{"compound": "hexagonal Nb2TaN3", "space_group": "P-6m2", "method": "r²SCAN", "atomic volume [A^3/atom]": 10.8}
{"compound": "In2PSb", "space_group": "P3m1", "method": "GGA-PBE", "remark": "doubtful", "density of electronic states g(E) within roughly 0.2 eV on either side of the Fermi level [states/eV per atom]": 0.048}
{"compound": "triclinic Na4TeO5", "space_group": "P-1", "system": "+3.6% (001) biaxial strain, out-of-plane dimension fixed", "method": "GGA-PBEsol", "calculated electronic band gap [eV]": 1.91}
{"compound": "cubic NbMn2Al", "space_group": "Fm-3m", "system": "biaxial ε_∥ = -0.5%, (001) plane", "method": "DFT-LDA", "density of electronic states g(E) within roughly 0.2 eV on either side of the Fermi level [states/eV per atom]": 0.851, "mean Fermi speed [10⁵ m/s]": 2.253, "degree of spin polarisation around E_F [%]": -82.09, "largest on-site spin moment [Bohr magnetons]": 1.086}
{"compound": "rhombohedral ordered In0.5Al0.5P", "space_group": "R3m", "system": "+2.4% [11-20] uniaxial strain", "method": "r²SCAN", "strain averaged over the two transverse directions [%]": -0.632}
{"compound": "cubic Gd12Ni6Pb", "space_group": "Im-3", "method": "PBE+U", "lattice parameter a [Å]": 9.883}
{"compound": "hexagonal ordered ZnBr1.5I0.5", "space_group": "P-6m2", "method": "DFT-LDA", "ΔE_f [eV/atom]": -0.77}
{"compound": "RbBaInP2", "space_group": "P-4m2", "method": "PET-MAD-S 1.6 (machine-learned potential)", "ΔE_f [eV/atom]": -0.46}
{"compound": "rhombohedral Co3Au3Sn2", "space_group": "R3m", "method": "DFT-LDA", "atomic volume [A^3/atom]": 16.3}
{"compound": "MgSiCSe", "space_group": "R3m", "method": "DFT-LDA", "remark": "doubtful: the gap is so narrow that the bands may be inverted", "electron effective mass m* [m₀]": 0.12}
{"compound": "trigonal PtPdSi", "space_group": "P3m1", "method": "GGA-PBE", "ΔE_f [eV/atom]": -0.63}
{"compound": "cubic Rb2AuGaBr6", "space_group": "Fm-3m", "method": "PET-MAD-S 1.6 (machine-learned potential)", "ΔE_f [eV/atom]": -1.26}
{"compound": "cubic GaY3N4", "space_group": "P-43m", "method": "DFT-LDA", "ΔE_f [eV/atom]": -1.43}
{"compound": "ilmenite-type CaSnO3", "system": "+1% [0001] uniaxial strain", "method": "GGA-PBEsol", "strain averaged over the two transverse directions [%]": -0.214}
{"compound": "Re2MoO9", "space_group": "Cmmm", "method": "GGA-PBE", "mass density [g/cm^3]": 5.620, "mean nearest-neighbor separation [Å]": 1.897, "lattice parameter a [Å]": 7.396, "cell parameter along the b axis [Å]": 12.88, "length of lattice vector c [Å]": 3.800, "average distance from the Re site to its 6 nearest neighbors [Å]": 1.899}
{"compound": "trigonal Au5Pd3Sn8", "space_group": "P-3m1", "method": "r²SCAN", "calculated electronic band gap [eV]": 0.00}